{"formula": "Y2HfNiCu2Al3", "sg": "Amm2", "xc": "HSE12s", "density of states within about 0.2 eV of the Fermi level [states/eV per atom]": 0.583}